DFT results

## m-HfO2, calcium–nitrogen defect pair (Ca_Hf–N_O), charge -2, spin 1/2, on the O site with 4 Hf at a mean 2.20 Å, about C1 symmetry, nucleus: Hf with 6 O at 2.08 to 2.24 Å and 1 N at 2.19 Å, 2.19 Å from the atom with the most spin
hybrid DFT (HSE06) results
remark: the isotropic part lacks core polarization
isotropic ¹⁷⁷Hf hyperfine coupling a: -20.7 MHz
axial ¹⁷⁷Hf hyperfine coupling b (A∥ = a + 2b): -0.96 MHz